crystal, space group, case, method, remark, result
the gas-phase reaction Al(CH3CH(CH3)O)(C2H5)2 → AlH(CH3CH(CH3)O)(C2H5) + C2H4, -, -, transition-state theory on r2SCAN-D4//PBE0-D3(BJ) with Lindemann falloff, the same calculation in ωB97M-V missed its lab check on main-group rates, log₁₀ of the unimolecular rate constant k_uni (s⁻¹) at 300 °C in 100 Pa of N₂ 0.3
bare TiN(100), -, "reaction MoO2Cl2 → MoO2Cl* + Cl* at a full inhibitor layer of CF3COOH (bound by CF3COOH → C2O2F3* + ½ H2; 5.6 per nm²), 1.78 nm² cell", rev-vdW-DF2//r2SCAN+rVV10, not checked against measurements, energy change of reaction from isolated reactants to adsorbed products 2.86 eV
rhombohedral lithium tantalate, No. 161, "LiNbO₃-type, uniaxial tension along [101̄1], other stress components relaxed", r2SCAN meta-GGA, -, volume strain εV in tension at ε = 1% 0.5 %; volume strain εV in tension at ε = 2.5% 1.3 %; volume strain εV in tension at ε = 5% 2.8 %; volume strain εV in tension at ε = 7.5% 4.7 %; volume strain εV in tension at ε = 8.8% 6.0 %; volume strain εV in tension at ε = 10% 7.2 %
"hydroxylated monoclinic HfO2(-111), with 2.3 terminal OH and 2.3 bridging OH per nm²", -, "C atom (bonded to 2 C and S) of intact adsorbed PhSH, coverage 0.76 per nm²", r2SCAN ΔSCF on r2SCAN+rVV10 geometries, "its lab check passed, but had no case like this", carbon 1s ionisation energy referred to the adsorbate-free surface's vacuum level after calibration against a single measured line 290.39 eV